Simulation summary

According to PET-OMat-S (machine-learned potential), the (101) surface of BaAlGeF [P4/nmm] (15.5 Å film) has a specific surface energy of 0.58 J/m².
According to PET-OMat-S (machine-learned potential), Ga4BAs4Sb [R3m] has a min. optical phonon freq. at Γ (imag. as negative) of 37.88 cm⁻¹.
According to PBEsol, CdZn3S2Se2 [Cm] has an incompressibility of 67 GPa.
According to HSE06, an Ag2KPSe4(100) slab [I-42m] (thickness t = 10.3 Å) has a specific surface energy of 0.14 J/m².
At the r2SCAN level, a neutral Cu-on-Zn antisite in NiCuZnAl [P4mm] (32-atom cell) shows a density of states N(E) averaged over approximately E$_F$ ± 0.4 eV of 0.347 states/eV per atom.
According to PBEsol, NbTa$_4$CN$_4$ [P3m1, No. 156] has a density of states N(E) averaged over approximately E$_F$ ± 0.4 eV of 0.311 states/eV per atom.
At the r2SCAN level, the W$_5$V$_4$(001) surface [C2/m, No. 12] (13.0 Å film) shows a density of states N(E) averaged over approximately E$_F$ ± 0.2 eV of 0.783 states/eV per atom.
At the PBEsol level, LiH$_4$PCO$_3$ [P2$_1$/c, No. 14] (remark: doubtful: it includes the strain energy of another functional's geometry) shows a formation energy of -1.28 eV/atom.
At the PBEsol level, Br substituting for Se in Sc5CSe4 [I4/m] (1 in 12) shows an energy of substitution of 1.12 eV.
According to HSE06, a substitutional indium impurity at the gold site (InAu) in AuNi$_2$Se$_3$ [P$\bar{3}$m1, No. 164] (1 in 6) has an energy of substitution of -1.38 eV.
According to PBEsol, Pt substituting for Sn in RuSn2 [I4/mcm] (1 in 16) has an energy of substitution of 0.83 eV.
According to r2SCAN, a neutral vacant potassium site (VK) in KIBr$_2$ [R$\bar{3}$m, No. 166] (28-atom cell) has a total spin magnetic moment of the cell of 0.938 μ_B and a maximum atom-resolved spin moment of 0.063 μ_B.